[r2SCAN+D4] C18H14O2Se2 (space group No. 2): harmonic mean of the directional hole effective masses = 1.471 m₀
[mTASK] rhombohedral CuScO2 (remark: doubtful): harmonic mean of the directional hole effective masses = 1.046 m₀